r²SCAN+rVV10 predicts that triclinic C10H8BrN3O2 (P-1) has an electrons per atom (filled shells, N 2p) of 2.9, a band centre from the valence band top (filled shells, N 2p) of -5.56 eV, an electrons per atom (filled shells, Br 4p) of 4.9 and a band centre from the valence band top (filled shells, Br 4p) of -2.56 eV. r2SCAN meta-GGA gives monoclinic Ga2Pd8Se (C2/m) a mean interband ε2 from 800 to 2500 nm of 35. r²SCAN+rVV10 gives monoclinic UYBa2S6 (P2_1/c) a nearest neighbours (U–S) of 2.60 Å, a nearest neighbours (Y–S) of 2.69 Å and a nearest neighbours (Ba–S) of 3.15 Å. r²SCAN+rVV10 shifted to the HSE06 gap predicts that orthorhombic Sc2SrSe4 (Pnma) has a computed onset above band gap of 0.58 eV, an onset of direct absorption at 10 per μm of 2.89 eV, a direct absorption at 589 nm of 0.043 per μm and an efficiency of an ideal solar cell 0.5 μm thick by direct absorption of 12.3 %.